Simulation summary

formula, system, theory, remark, theoretical energy gap (counting any defect levels) [eV]
wurtzite ZnO with Mg on 66.7% of the cation sites, "(0001) film at +2% biaxial strain, one quasi-random Mg32Zn16O48 cell", PBEsol, the same calculation in HSE06 missed its lab check, 2.20